Simulation summary

LuMnAsTe (#129) by r²SCAN+rVV10 → density 6.87 g/cm³, energy above competing phases 157 meV/atom, cohesive energy 4.39 eV/atom, states at Fermi level 0.24 per eV per atom
ordered Hf₀.₅Zr₁.₅C (#164) by DFT-r2SCAN → largest atomic moment 0.06 μB, magnetisation 0.00 T, size of the spin polarisation at Fermi level 0.00 %, lead of parallel spins over the best other order -5 meV per magnetic atom
YFe₂Ge₂(103) (#139) by DFT-PBEsol → work function 4.3 eV
Ti6MnGe (Pmma) by DFT-r2SCAN → formation energy -0.2 eV/atom
Tl₂Cd₃Te₄ (#115) by r²SCAN+rVV10 → calculated least direct gap 1.28 eV
SiTeO₅ (#5) by r²SCAN+rVV10 → density 4.41 g/cm³, energy above competing phases 12 meV/atom, cohesive energy 4.96 eV/atom
CrSi₃ (#13) by DFT-r2SCAN → magnetic moment 0.0 μB/atom
Ba2Zn5Mn2As2Te4Se2 (P-4m2) by r²SCAN+rVV10 → volume 26 Å³/atom
Ba₂(VO)₃(PF₆)F₁₂ (#155) by DFT-HSE06 → calculated band gap 5.7 eV
Ni₂Cu₃ (#166), u: 8.5, double counting: following, bands: pbesol, kelvin: 600 by PBEsol+DMFT at 600 K with U = 8.5 eV, paramagnetic → paramagnet's gap by DMFT 0.0 eV, mass enhancement by DMFT 1.60, electronic heat capacity coefficient γ by DMFT, per formula unit 13.1 mJ/(mol K²), paramagnet's largest lasting local moment along one axis by DMFT 0.20 μB, largest instantaneous local moment along one axis by DMFT 0.92 μB
Sc₃MgPtP₅ (#160) by r²SCAN+rVV10 → formation energy -1.2 eV/atom
Li₂SrNiCuN₂ (#38) by PBEsol+DMFT at 600 K with a fixed double counting → magnetic ions' share of the states at the poorer edge of the gap by DMFT, taken as 0 if there is no gap or a wide band sets it 0.00 %
TiFeAs (#62) by DFT-r2SCAN → volume 14 Å³/atom
Nd₂Pd₃Sb₄ (#99) by r²SCAN+rVV10 → formation energy -0.9 eV/atom
Na₃In₃Sn₅(110) (#215) by r²SCAN+rVV10 → work function 3.3 eV
BaMn₃Se₄ (#36) by DFT-r2SCAN → formation energy -1.3 eV/atom